Computed values

AM05 gives Ru2RhAl3 (space group P4/mmm, no. 123) a calculated energy band gap of 0.0 eV.

LDA gives MnZrO3 (space group R3c, no. 161) ((0001) plane strained biaxially by +1.5%, remaining dimensions unchanged) a calculated energy band gap of 2.1 eV.

PBEsol predicts that CaLi (space group Pm-3m, no. 221) has a calculated energy band gap of 0.0 eV.

HSE06 predicts that LiAs3O8 (space group C2/m) (+1.5% biaxial strain in the (001) plane) has a calculated energy band gap of 2.9 eV.